Computed values

ZrCu2Ga in P63/mmc, no. 194 by r2SCAN -> D_calc 7.909 g/cm3, mean distance to the closest neighbouring atom 2.566 Å, cell length a 4.165 Å, lattice constant c 8.051 Å, mean Ga-site bond distance (CN = 6) 2.513 Å
Na2Ag2TiS4 in C222, no. 21 by r2SCAN -> D_calc 3.377 g/cm3, mean distance to the closest neighbouring atom 2.507 Å, cell length a 5.814 Å, lattice parameter b 12.59 Å, lattice constant c 5.880 Å, mean Na-site bond distance (CN = 18) 3.679 Å
LaSrMg4 in F-43m by r2SCAN -> D_calc 3.013 g/cm3, mean distance to the closest neighbouring atom 3.319 Å, cell length a 8.937 Å, mean La-site bond distance (CN = 16) 3.744 Å
MgZnSi2SbP3 in P1, no. 1 by HSE06 -> D_calc 3.422 g/cm3, mean distance to the closest neighbouring atom 2.343 Å, cell length a 5.657 Å, lattice parameter b 5.761 Å, lattice constant c 6.628 Å, avg. distance from P to its 4 NNs 2.376 Å